We ran ωB97X-D3(BJ) on the product complex of the gas-phase silylation TaH3Cp2 + SiH4 → TaH3(SiH3)Cp + CpH (singlet) and found that its H-Si Mayer bond index for the longer of the additional bonds between the reactant fragments is 0.41 and its total Hirshfeld charge of the reactant 1 fragment is 0.03 e.